Calculated properties

formula  case  theory  remark  ¹⁷O isotropic hyperfine coupling constant [MHz]  anisotropic ¹⁷O hyperfine coupling constant b (A∥ = a + 2b) [MHz]  nuclear quadrupole coupling constant of ¹⁷O [MHz]  asymmetry of the EFG tensor  Voronoi spin population of the atom [electrons]  l = 0 projected spin population in the atom's PAW sphere [electrons]
alpha-quartz SiO<sub>2</sub>  defect pair of aluminum replacing silicon and a missing oxygen atom, charge 0, spin 1/2, about C1 symmetry, nucleus: O with 1 Si at 1.59 Å and 1 Al at 1.67 Å, 3.9 Å from the atom with the most spin  HSE  this charge is never the stable one  -12.9  -3.34  -4.09  0.35  0.023  0.002